DFT results

According to r²SCAN, Re on Zr's site in monoclinic ZrO2 (space group P21/c) (charge +3) (remark: such values missed their lab check) has an O 1s binding energy shift relative to defect-free bulk in the initial-state approximation (single atom 1.8 Å from the defect centre) of 2.56 eV, an initial-state ΔBE(O 1s) w.r.t. perfect crystal (one atom at r = 1.9 Å from defect center, 3rd highest value of 3 site types at this r) of 1.74 eV, an oxygen 1s initial-state chemical shift in binding energy, referenced to the perfect lattice, for the atom with the 2nd highest value among 3 distinct kinds lying 1.9 Å from the centre of the defect of 1.93 eV, an initial-state O 1s core-level binding-energy shift relative to the perfect crystal (single atom 1.9 Å from the defect center, highest value among 3 inequivalent sites at that distance) of 2.11 eV, an O 1s binding energy shift relative to defect-free bulk in the initial-state approximation (single atom 2.0 Å from the defect centre) of 1.42 eV and an initial-state ΔE_B(O 1s), defective minus perfect crystal, for a single atom 2.2 Å from the defect centre (lower signed value of 2 site types there) of 0.79 eV.